formula  space group  case  theory  remark  result
bare W(110)  -  reaction pyridine → C5H4N* + H* (by C-H scission), 1.13 nm² cell  r²SCAN+rVV10  -  C–H separation at the saddle point for the bond that breaks 1.65 angstrom; lower limit on the imaginary-mode wavenumber at the TS 1104 cm⁻¹; zero-point energy of the transition state less that of the separated reactants -0.25 eV
(10-12)[1-210] symmetric tilt grain boundary of hcp Ru  -  -  r2SCAN meta-GGA  this method missed its lab check  interfacial energy of the grain boundary 0.97 J m-2; V_exc per unit area 0.09 angstrom
undercoordinated In with one dangling bond, two bonds to P and one to O near the interface of Al2O3-capped, In-terminated InP(001)  -  0.4 Å into the InP from interface 1, the upper cation-terminated (001) face of InP against Al2O3, Fermi level at the VBM of InP, against H2 molecules  HISS  one site in one model; includes a wider rearrangement of the stack; not checked against measurements  defect formation energy at charge +1, measured from the H-passivated configuration of the site -0.90 eV
isolated neutral Cd–Cd diatomic system  -  lowest-lying state found, rV(r)/(Z_1Z_2) in atomic units  scalar-relativistic r²SCAN  not checked against measurements  Coulomb screening function at an internuclear distance of 2.4 Å 5.78e-05; Coulomb screening function at an internuclear distance of 2.6 Å 2.25e-05; Coulomb screening function at an internuclear distance of 2.8 Å 4.77e-06; Coulomb screening function at an internuclear distance of 3 Å -3.69e-06
amorphous Al2O3 with 7.2 OH per 100 Å² of surface  -  (tert-butyl)(dimethylamino)dimethylsilane adsorbed, simulation cell cross-section 1.11 nm²  optB88-vdW//r²SCAN+rVV10  not checked against measurements; one patch of a glass that a learned potential made; the slab has a lower form  adsorption energy for molecular (undissociated) adsorption, negative if favorable -1.25 eV
Au5 Sr1  #191  r2SCAN-relaxed structure  r²SCAN + spin-orbit coupling  -  resistivity–mean free path product for transport along a, constant-λ approximation 19.8 ×10⁻¹⁶ Ω m²; ρλ along the c axis at constant λ 9.47 ×10⁻¹⁶ Ω m²; constant-mean-free-path ρλ (harmonic mean over the three principal axes) 14.5 ×10⁻¹⁶ Ω m²
(101) face of alpha-cristobalite SiO2 carrying 4.9 hydroxyls per square nanometre as single silanols  -  surface O atom (bonded to Si, and to Hf of the adsorbate; 0.3 Å below the adsorbate-free surface's top heavy atom) beside the adsorbed product of the step Hf-O-H* + LaCp3 → Hf-O-La(C5H5)2* + CpH (earlier: HfCl4 binds at O-H and loses Cl as HCl, then H2O replaces the grafted group's Cl with OH, releasing HCl (three times)), surface concentration Γ = 0.61 nm⁻²  HSE06 ΔSCF on r²SCAN+rVV10 geometries  its lab check passed, but had no case like this; the product may have lower forms  O 1s binding energy (referenced to the vacuum level of the adsorbate-free surface, calibrated to one measured line) 537.14 eV; binding energy offset of the oxygen 1s photoemission peak from the substrate's own peak -0.81 eV
the reaction MoCp(NH)* → Mo(Cp)* + NH* on Mo/N-terminated β-Mo2N(001)  -  -  optB88-vdW//rev-vdW-DF2  this method puts whole depositions too far uphill  energy of reaction with all species adsorbed separately 0.53 eV
gas-phase dissociative ionization e⁻ + HfMe(NMe2) → HfMe + NMe2⁺ + 2 e⁻  -  -  B2GP-PLYP-D3(BJ)//ωB97X-D3(BJ)  not checked against measurements; the spin-orbit correction may lower a closed shell slightly too much; a ground state's spin is unsure; the ion is taken intact, though it has a lower isomer  thermochemical onset at 0 K 12.93 eV
cluster of 6 Sn atoms on the bare TiN(100) surface  -  lowest-energy flat-lying configuration  r²SCAN+rVV10  -  shortest Sn-Sn distance in the cluster 3.13 angstrom; minimum distance to surface N atoms 2.28 angstrom; Bader net charge on the supported cluster (positive = electron-deficient) -0.05 e; cluster-projected net spin moment, Hirshfeld scheme 0.0 μB; adhesion energy relative to the free cluster frozen in its supported geometry (positive = bound) 6.57 eV
gas-phase reaction AsEt3 → AsEt2 + Et  -  -  PBE0-D3(BJ)  -  As-L bond length in the reactant (L = leaving ligand, bound through C) 1.973 angstrom; total Mayer-Wiberg bond order to the leaving ligand 0.96; relaxed stretching force constant of the bond being broken 236 N/m; Bader charge of the leaving ligand in the reactant -0.28 e; vertical electronic dissociation energy (unrelaxed fragments) 299 kJ mol⁻¹
Mo(CH2CCH2)(ads) → Mo(ads) + CH2CCH2(ads) on Mo(321)  -  -  r²SCAN+rVV10//rev-vdW-DF2  this method puts whole depositions too far uphill  energy of reaction with all species adsorbed separately 0.01 eV
electron-attachment-induced dissociation of gaseous NiCl2(AsH3) into Cl and isomerized NiCl(AsH3)⁻  -  -  CCSD(T)//ωB97X-D3(BJ)  not checked against measurements  thermochemical onset at 0 K 1.38 eV
gas-phase dissociative electron attachment e⁻ + MoCl2(PMe3)2 → MoCl2(PMe3)⁻ + PMe3  -  -  B2GP-PLYP-D3(BJ)//ωB97X-D3(BJ)  not checked against measurements; a ground state's spin is unsure  thermochemical onset at 0 K 0.82 eV
germanium–rhodium neutral-atom pair in isolation  -  lowest-lying state found, classical elastic scattering, repulsive part of the interaction, vs. relative kinetic energy  scalar-relativistic MP2  not checked against measurements; far from CCSD(T), as second order isn't enough  MTCS at 100 eV 4.27 Å²
oxygen adatom on a free-standing trigonal-prismatic (2H) WS2 monolayer  -  -  r²SCAN+rVV10  not checked against measurements  zero-charge defect formation energy, O2 gas reservoir -0.42 eV
zinc-blende GeSi  F-43m  Pt on Ge's site, ordered model, neutral, 1e20 defects/cm³, 300 K, relaxation-time approximation  r²SCAN + T-matrix and Boltzmann transport  this method missed its lab check; rough, as its electronic state depends on the k-points; the real, disordered material conducts heat much less well; rough, as an atom is too loosely held to be harmonic  phonon frequency at 50% cumulative lattice thermal conductivity 3.4 THz; MFP at the 50% point of the phonon thermal conductivity accumulation function 30 nm
diamond cubic Si  #227  substitutional silver paired with a hydrogen interstitial defect, charge +1, spin 1/2, about C1 symmetry, nucleus: Ag with 1 H at 1.77 Å and 4 Si at 2.40 to 2.77 Å, part of the defect, 2.52 Å from the atom with the most spin  r²SCAN on HSE06 geometries  transition-metal guests' couplings missed their lab check  anisotropic ¹⁰⁷Ag hyperfine constant b (A∥ = a + 2b) -15.6 MHz
the gas-phase reaction GaCl2(OiPr) → GaHCl2 + Me2CO  -  -  CCSD(T)//PBE0-D3(BJ)  not checked against measurements  Δ‡H at 298 K (one step) 122.0 kJ mol⁻¹
the aqueous cleavage of the Si-H bond of SiH(GeH3)F-H (a cluster model of SiGe) by HF2⁻  -  3 further explicit waters, etchant at 1 mol/L, associative path  PBE0-D3(BJ)/SMD//B3LYP-D4  this method missed its lab check  G_rel of the reactant complex (RC) at 25 °C, with the infinitely separated reactants set to zero 30.4 kJ mol⁻¹; ΔG(INT) vs. separated reactants (adduct, 25 °C) 14.3 kJ mol⁻¹; Gibbs energy change from the separated reactants to transition state 2 (Si–H bond scission accompanied by hydrogen transfer) at 25 °C 58.0 kJ mol⁻¹; relative Gibbs energy of the post-reaction complex (25 °C, separated reactants as zero) -78.6 kJ mol⁻¹
F_O defect in a-In-Ga-Zn-O with a cation ratio of In:Ga:Zn = 1:2:1  -  O position with first-shell Zn at 1.87, 1.91 Å and In at 1.99 Å in the undefected host, EF at the CB minimum, (1/2)F2 and (1/2)O2 as energy references  HISS  a learned potential made the glass; not checked against measurements; one site in one model  formation energy at charge +1 -0.11 eV
[Sc(H2O)7]³⁺(aq) + NO3⁻(aq) ⇌ [Sc(NO3)(H2O)5]²⁺(aq) + 2 H2O  -  ligand, in any protonation state: nitrate  LC-ωPBE-D3(BJ)/SMD//B3LYP-D4 with no outer waters  the same calculation in ωB97M-V/SMD missed its lab check; the method's mean absolute error on like measurements is 8.8 log units  base-10 logarithm of the binding constant K at 25 °C 7.0
4-layer stack of GaS in AbbA BccB CaaC AbbA stacking  -  site order: bottom to top, uppercase = anion  DFT-LDA  not checked against measurements  a (fixed at the monolayer value) 3.532 angstrom; potential step ΔV (upper minus lower vacuum) -69.4 mV; vertical electric polarisation P_2D (upwards taken as positive) -0.614 pC/m
Ta(CH3OH)(CH3O)2N adsorbate on an ε-TaN(10-11) slab with N termination  -  -  rev-vdW-DF2  -  net QTAIM charge on the adsorbate -0.28 e; adsorption-induced work function change at a coverage of one adsorbate per 1.12 nm² -0.99 eV; ω_max of the adsorbate (harmonic) 3045 cm⁻¹